First-principles data

formula; space group; system; functional; remark; result
reaction Ru(PhEt)(chd)(g) + 2 H2(g) → Ru(s) + C6H6(g) + 4 C2H4(g); -; PhEt: ethylbenzene, chd: 1,3-cyclohexadiene; optB88-vdW//rev-vdW-DF2; this method missed its lab check, putting depositions too far uphill; "electronic contribution to the reaction energy 0.73 eV; free energy change of the reaction at 200 °C, 1 bar of each gas -1.17 eV; free energy change of the reaction at 300 °C, 1 bar of each gas -1.58 eV; free energy change of the reaction at 400 °C, 1 bar of each gas -1.98 eV"
Rh adatom on a free-standing 1H-MoS2 monolayer with a V_S2 column vacancy (top and bottom S of the same column missing); -; where the adatom comes to rest; r2SCAN+rVV10; -; "Q_B(Rh) -0.09 e; Hirshfeld spin population of Rh, N↑ − N↓ 0.81 μB; net spin moment 1 μB; d_min(Rh–Mo) 2.57 Å"
wurtzite AlN with Ca on 4.17% of the cation sites and Hf on 4.17% of the cation sites; -; stress-free, one quasi-random Al44Ca2Hf2N48 cell, single domain; r²SCAN; the same calculation in r2SCAN+rVV10 missed its lab check; "piezoelectric coefficient d33 7.0 pm/V; piezoelectric coefficient d31 -2.8 pm/V; piezoelectric coefficient d15 -2.8 pm/V; piezoelectric strain coefficient d33,f of a laterally clamped film, along c 5.10 pm/V"
La substituting for Hf paired with an O vacancy at the 180° domain wall on (100) in polar orthorhombic (Pca2₁) HfO2; -; defect complex of charge +1 at (0.5, 0, 0.5) and (0.25, -0.25, 0.75) in the paraelectric parent cell, 3-coordinated O site, one per 51 Å² of wall, tetragonal pattern unreversed, polar layers unshifted, oxygen staying within its cation tetrahedron as the wall advances; r2SCAN on r2SCAN+rVV10 geometries; "not checked against measurements; depends on the cell's width"; clean-wall barrier for an equal wall area 0.321 eV
a CuInP2S6-type monolayer of CuInP2Se6 at the transition state of uniform reversal with its dipole like the polar form's; -; the polar form is taken with its dipole pointing up, in an applied vertical field D/ε0, positive upward, atoms held fixed; GGA-PBEsol; not checked against measurements; energy relative to its polar form at 2 V/nm 72.84 meV per 10-atom cell
fluorinated (111) surface of cubic bixbyite In2O3 with 10.1 F atoms per nm²; -; "surface In atom (bonded to 3 F and 3 O; 1.8 Å below the surface's top heavy atom)"; HSE06 ΔSCF on r2SCAN+rVV10 geometries; "its lab check passed, but had no case like this; one of several forms of this termination; its calibration, in a metal, may not carry over"; binding energy E_b of the indium 3d5/2 level with respect to the vacuum level on a scale anchored to one measured peak 450.69 eV
amorphous InGaO_x (In/Ga = 1/2); -; "O atom (neighbours Ga at 1.86 Å (which has 4 O), Ga at 1.86 Å (3 O), Ga at 1.95 Å (5 O); 2.84 Å from the defect) at an O vacancy (charge +1; the missing O was bonded to 3 Ga; nearest metals Ga at 1.9 Å, Ga at 2.0 Å, Ga at 2.5 Å, In at 3.2 Å and Ga at 3.3 Å)"; r²SCAN; "not checked against measurements; a learned potential made the glass; it may ionize in a larger cell; this form is never the stable one in HSE06"; "isotropic hyperfine interaction constant of the ¹⁷O nucleus -61.8 MHz; smallest-magnitude ¹⁷O A-tensor principal component -54.5 MHz; ¹⁷O hyperfine tensor eigenvalue of second-largest magnitude -54.6 MHz; ¹⁷O hyperfine coupling A_zz (largest-magnitude principal value) -76.2 MHz"
orthorhombic V4P3 (vanadium phosphide); Cmcm; -; r2SCAN+rVV10//rev-vdW-DF2; not checked against measurements; "harmonic Gibbs free energy of formation at 200 °C from solid V and black phosphorus -0.914 eV atom⁻¹; harmonic Gibbs free energy of formation at 300 °C from solid V and black phosphorus -0.906 eV atom⁻¹; harmonic Gibbs free energy of formation at 400 °C from solid V and black phosphorus -0.898 eV atom⁻¹"
polar orthorhombic (Pca21) HfO2 with Ba on 3.12% of the cation sites and compensating vacancies on 1.56% of the O sites; -; (111) film at +1% biaxial strain, one quasi-random Hf31BaO63 cell, single domain, axis 1 the long one and 3 along the polarization as counted from fluorite; r2SCAN+rVV10; not checked against measurements; "piezoelectric stress constant e33 -1.36 C/m2; piezoelectric stress constant e31 -1.91 C/m2; piezoelectric stress constant e32 -1.64 C/m2; piezoelectric stress constant e15 -0.34 C/m2; piezoelectric stress constant e24 0.52 C/m2"
clean MgO(100); -; "surface Mg atom (bonded to 5 O, and to S of the adsorbate; 0.1 Å above the adsorbate-free surface's top heavy atom) beside reacted H2S (split into SH (on Mg) and H (on O)), coverage 0.71 × 10¹⁴ cm⁻²"; PBEsol ΔSCF on r2SCAN+rVV10 geometries; "its lab check passed, but had no case like this; its calibration, in a metal, may not carry over; other products may be lower"; Mg 2p3/2 core-electron binding energy (CEBE) from the adsorbate-free substrate's vacuum level on a scale anchored to one measured line 53.54 eV
Si36N22C28H54 model of a-SiCN:H at 39 at% H; -; reaction Si-CH3 + HBr → Si-Br + CH4 of one molecule with one Si-CH3 bond, pre-reactive complex, single site picked for low TS energy, d(Si–C) = 1.88 Å, attacked Si coordination 1 N + 3 C, leaving C coordination 3 H + 1 Si, angles to the bond at C = 106°, 112°, 116°; r2SCAN+rVV10; the glass is a bond-switching model; "Si–C distance (attacked atom to leaving atom) 1.89 Å; separation between the Si under attack and the incoming molecule's Br 3.78 Å; Br(molecule)–H(transferred) distance 1.43 Å; leaving C–transferred H separation 2.71 Å"
polar orthorhombic (Pca21) HfO2 with In on 6.25% of the cation sites and compensating vacancies on 1.56% of the O sites; -; stress-free, one quasi-random Hf30In2O63 cell, uniform polarization reversal with oxygen crossing the cation planes, through Pbcm; HSE06 on r2SCAN+rVV10 geometries; not checked against measurements; polarisation switching barrier 205.9 meV per formula unit
bare TiN(100); -; "reaction Ru(EtCp)2 → C14H17Ru* + H* (by C-H scission, with the H going to the surface's N; Ru(EtCp)2 = bis(ethylcyclopentadienyl)ruthenium), 1.16 nm² cell"; RPBE//r2SCAN+rVV10; not checked against measurements; reaction energy to the adsorbed products, relative to the separated reactants 1.93 eV
a-InGaZnO4 at a low density of 5.53 g/cm³; -; "Zn atom (bonded to 4 O; to 5 O without the defect; 2.33 Å from the defect) at an O vacancy holding two H (charge +2; as one H on metal and a hydroxyl; the missing O was bonded to 2 In and 2 Zn; nearest metals In at 1.9 Å, In at 2.1 Å, Zn at 2.4 Å, Zn at 3.1 Å and Ga at 3.6 Å)"; r²SCAN; "such values missed their lab check; a learned potential made the glass"; "⁶⁷Zn C_Q -21.1 MHz; asymmetry parameter η of the electric field gradient tensor 0.14"
gas-phase ion-pair dissociation e⁻ + CoHF2 → CoHF⁺ + F⁻ + e⁻; -; -; r2SCAN-D4//ωB97X-D3(BJ); not checked against measurements; 0 K thermochemical limit for the reaction 11.07 eV
a (001) superlattice of rock-salt MgO and CaO; -; 2 and 2 cation planes in turn, stress-free; HSE06 on r2SCAN+rVV10 geometries; not checked against measurements; energy relative to 0.5 rock-salt MgO + 0.5 rock-salt CaO 228.3 meV per formula unit
RuO4 on non-crystalline Si3N4 with surface densities of 4.3 NH2 and 4.3 NH per nm²; -; intact molecule, surface coverage 0.86 nm^-2; rev-vdW-DF2//r2SCAN+rVV10; "not checked against measurements; one small patch, and a learned potential made the glass; the surface is metastable, as it has a lower form; a bond of the surface opens"; energy of adsorption, negative when adsorption is favorable -0.76 eV
polar orthorhombic (Pca21) Hf0.5Zr0.5O2 with Ga on 12.5% of the cation sites and compensating vacancies on 3.12% of the O sites; -; (001) layer biaxially strained by 0%, one Hf14Zr14Ga4O62 quasirandom cell, no configurational averaging; r2SCAN+rVV10; -; "ρ 7.861 g/cc; effective frequency of the polar phonons 292 1/cm"
4H-SiC(0001), with one OH on each top Si atom; -; reacted Hf(NMe2)4 (turned into C8H25HfN4 (with H from the slab, on O)), coverage 1.02 per nm²; r2SCAN on r2SCAN+rVV10 geometries; "an idealized termination; other products may be lower"; vacuum-level shift upon adsorption (vs. the adsorbate-free surface) -0.68 eV
Si-O scission by HOAc (aqueous, SiO2 modeled as the cluster Si(OH)3-OSi(OH)3); -; microsolvated by 3 extra waters, 1 mol/L etchant, associative route; ωB97M-V/C-PCM//B3LYP-D4; this method missed its lab check; ΔG(separated reactants → product complex) at 25 °C 45.2 kJ/mol
amorphous SiO2 with a surface OH concentration of 4.1 per nm²; -; reaction O-H* + AlCl3 → O-AlCl2* + HCl (first ligand exchange), periodic surface cell, 1.45 nm²; transition-state theory on rev-vdW-DF2//r2SCAN+rVV10; "r2SCAN+rVV10 missed its lab check on barriers; a lower path may exist; one patch of a glass that a learned potential made; the products lie above the transition state"; "log₁₀ of the first-order rate constant for reaction from the adsorbed state, in s⁻¹, at 100 °C 4.5; log₁₀ of the first-order rate constant for reaction from the adsorbed state, in s⁻¹, at 200 °C 6.0; log₁₀ of the first-order rate constant for reaction from the adsorbed state, in s⁻¹, at 300 °C 7.0; log₁₀ of the first-order rate constant for reaction from the adsorbed state, in s⁻¹, at 400 °C 7.7"
decomposition of adsorbed NiO(acac) to adsorbed Ni(acac) and an adsorbed O atom on Ni(111); -; acac: acetylacetonate; RPBE//rev-vdW-DF2; the top lies below the separated reactants or products; reaction barrier measured from the adsorbed reactant -0.02 eV
zircon-type hafnium silicate; -; silicon vacancy defect (Vac_{Si}), charge -1, spin 1/2, about C1 symmetry, nucleus: Si with 4 O at 1.63 Å, 2.91 Å from the atom with the most spin; r2SCAN on HSE06 geometries; -; net spin within the atom's Voronoi cell 0.000 electrons
gas-phase ion-pair dissociation e⁻ + TaO2I → TaOI⁺ + O⁻ + e⁻; -; -; r2SCAN-D4//ωB97X-D3(BJ); not checked against measurements; 0 K thermochemical limit for the reaction 13.27 eV
interstitial O2 molecule in amorphous In-Ga-Zn oxide (In:Ga:Zn = 1:3:2); -; E_F at the CBM, relative to O2 gas; HISS; "a learned potential made the glass; not checked against measurements, and a related check on crystals missed; without dispersion"; "site-to-site spread (1σ) in formation energy next to voids for charge state 0 0.32 eV; site-to-site spread (1σ) in formation energy next to voids for charge state -1 0.24 eV; site-to-site spread (1σ) in formation energy next to voids for charge state -2 0.36 eV"
reaction [AsO2(OH)2]⁻ + H2O2 ⇌ [AsO2(HO2)(OH)]⁻ + H2O in aqueous solution; -; ligand, in any protonation state: peroxide; ωB97M-V/C-PCM//B3LYP-D4 with no outer waters; not checked against measurements, and ωB97M-V/SMD's mean absolute error on binding constants is 8.1 log units; logarithmic equilibrium constant log K at 25 °C -1.5
wz-GaN:Ca,Zr with 8.33% Ca and 8.33% Zr as percentages of all cation sites; -; (0001) layer biaxially strained by +2%, one Ga40Ca4Zr4N48 quasirandom cell, no configurational averaging; r2SCAN+rVV10; -; "average Born effective charge of N perpendicular to the c axis -2.75 e; Z*_33(N), mean, with axis 3 along c -2.91 e"
pristine (010) facet of Pnma NiSi (smallest lattice constant b); -; "C atom (bonded to 3 H and Si; one of 3 alike) of intact adsorbed SiMe3(NMe2), coverage 0.89 × 10¹⁴ cm⁻²"; PBEsol ΔSCF on r2SCAN+rVV10 geometries; "its lab check passed, but had no case like this; the thin slab distorts; the surface is metastable, as it has a lower form"; C 1s XPS peak position on a Fermi-referenced binding-energy scale calibrated with one measured line 284.47 eV
tetragonal vanadium trialuminide; I4/mmm; aluminum vacancy defect (Va_{Al}), TiAl3 prototype, Wyckoff site with 4 equivalent positions per conventional cell, site symmetry -4m2; r2SCAN + dilute-defect thermodynamics; "this method missed its lab check on diffusion in compounds; uses lower magnetic states in which it wasn't relaxed"; "effective defect formation energy E_f,eff from the local Arrhenius slope of concentration at 300 °C, stoichiometric compound 2.20 eV; E_f^eff (300 °C, 0.2 at.% excess Al) 2.65 eV; E_f^eff (300 °C, 0.2 at.% excess V) 1.86 eV"
gas-phase bond cleavage in FeO(OH)⁻ yielding Fe(OH) + O⁻; -; -; ωB97M-V//ωB97X-D3(BJ); "not checked against measurements; unsure, as CCSD(T) disagrees; a ground state's spin is unsure"; energy of dissociation at 0 K 5.10 eV
the aqueous cleavage of the As-O bond of As(OH)2-OAs(OH)2 (a cluster model of the native oxide of a III-V compound of As) by HF; -; 3 further explicit waters, etchant at 1 mol/L, a second alternative to the lowest path found, associative path; ωB97M-V/SMD//B3LYP-D4; this method missed its lab check; Δ‡G at 25 °C (greatest increase from the reactants or any preceding local minimum) 78.9 kJ/mol
bare Si(100), with buckled dimers (p(2×2)); -; C atom (bonded to 3 H and C) of intact adsorbed acetic acid, coverage 0.85 per nm²; HSE06 ΔSCF on r2SCAN+rVV10 geometries; not checked against measurements; C 1s binding energy shift relative to C bonded to 3 H and C in gas-phase AcOH -2.21 eV